{"formula": "ZnMg2O3", "case": "(001) surface slab, ~9 Å slab cut parallel to {110} of the cubic parent structure, with Cu occupying the outermost Mg sites", "xc": "PBE+rVV10L", "vacuum work function [eV]": 5.7}